- TiAl (space group Pnma): BEEF-vdW mean density of states in a window of roughly ±0.2 eV centred on EF 0.637 states/eV per atom, E − E(P4/mmm) 26.94 meV atom⁻¹